Computed values

Within RPBE ΔSCF on r2SCAN+rVV10 geometries, a Si atom (in C2H6Si; bonded to 2 C, and to 3 Ru of the surface) of the adsorbed product of the step SiMe3* → SiMe2* + Me* (earlier: SiMe3(NMe2) dissociates at its bond to NMe2) on bare Ru(0001) (coverage 0.99 per nm²) (remark: not checked against measurements; the product may have lower forms) is found to have a core-level Si 2p3/2 binding-energy shift (relative to Si bonded to N and 3 C in gaseous SiMe3(NMe2), after adding the adsorbate-free surface's work function) of -1.77 eV.

A Si atom (in C3H9O3Si; bonded to 3 O, and to O of the surface) of the adsorbed product of the step O-H* + SiPh(OMe)3 → O-Si(OMe)3* + C6H6 on amorphous SiO2 bearing 4.1 OH groups per square nanometer (areal coverage of 0.69 per square nanometer) was studied in HSE06 ΔSCF on r2SCAN+rVV10 geometries (remark: not checked against measurements; one small patch, and a learned potential made the glass; the surface is metastable, as it has a lower form; the product may have lower forms), where its core-level Si 2p3/2 binding-energy shift (relative to Si bonded to 3 O and C in gaseous SiPh(OMe)3) equals 1.13 eV.

Within r2SCAN ΔSCF on r2SCAN+rVV10 geometries, a Si atom (bonded to 4 F, and to O of the surface) of intact adsorbed SiF4 on amorphous InGaZnO4 bearing 6.9 OH groups per square nanometer (areal coverage of 0.86 per square nanometer) (remark: not checked against measurements; one small patch, and a learned potential made the glass; the surface is metastable, as it has a lower form; a bond of the surface opens) is found to have a core-level Si 2p3/2 binding-energy shift (relative to Si bonded to 4 F in gaseous SiF4) of -3.25 eV, an initial-state part of the Si 2p3/2 shift (relative to Si bonded to 4 F in gaseous SiF4) of -1.30 eV and a final-state (screening) part of the Si 2p3/2 shift (relative to Si bonded to 4 F in gaseous SiF4) of -1.95 eV.

Within r2SCAN ΔSCF on r2SCAN+rVV10 geometries, a Si atom (in C3H9Si; bonded to 3 C, and to O of the surface) of reacted SiHMe3 (split into C3H9Si (on O) and H (on Mo)) on p(2×1)-O/Mo(110) (0.5 ML, threefold hollow) (areal coverage of 0.89 per square nanometer) (remark: not checked against measurements; other products may be lower) is found to have a core-level Si 2p3/2 binding-energy shift (relative to Si bonded to H and 3 C in gaseous SiHMe3, after adding the adsorbate-free surface's work function) of 0.05 eV, an initial-state part of the Si 2p3/2 shift (relative to Si bonded to H and 3 C in gaseous SiHMe3, after adding the adsorbate-free surface's work function) of 1.79 eV and a final-state (screening) part of the Si 2p3/2 shift (relative to Si bonded to H and 3 C in gaseous SiHMe3, after adding the adsorbate-free surface's work function) of -1.74 eV.

A Si atom (bonded to N and 3 C; one of 2 alike) of intact adsorbed SiMe3(NHSiMe3) on pristine RuAl(110) (areal coverage of 1.00 per square nanometer) was studied in r2SCAN ΔSCF on r2SCAN+rVV10 geometries (remark: not checked against measurements; at best metastable, as a reacted form is lower; the hole is probably overscreened in this small cell), where its core-level Si 2p3/2 binding-energy shift (relative to Si bonded to N and 3 C in gaseous SiMe3(NHSiMe3), after adding the adsorbate-free surface's work function) equals -0.41 eV and its final-state (screening) part of the Si 2p3/2 shift (relative to Si bonded to N and 3 C in gaseous SiMe3(NHSiMe3), after adding the adsorbate-free surface's work function) equals -1.50 eV.

A Si atom (bonded to N and 3 C; one of 2 alike) of intact adsorbed SiMe3(NHSiMe3) on p(2×2) asymmetric-dimer reconstruction of clean Si(100) (areal coverage of 0.85 per square nanometer) was studied in HSE06 ΔSCF on r2SCAN+rVV10 geometries (remark: not checked against measurements; at best metastable, as a reacted form is lower), where its core-level Si 2p3/2 binding-energy shift (relative to Si bonded to N and 3 C in gaseous SiMe3(NHSiMe3)) equals 0.76 eV.

A Si atom (in H9NSi3; bonded to 4 H and N, and to N of the surface) of reacted trisilylamine (rearranged) on pristine TiN(100) (areal coverage of 0.86 per square nanometer) was studied in RPBE ΔSCF on r2SCAN+rVV10 geometries (remark: not checked against measurements; other products may be lower), where its core-level Si 2p3/2 binding-energy shift (relative to Si bonded to 3 H and N in gaseous SiH3(NSi2H6), after adding the adsorbate-free surface's work function) equals -3.09 eV.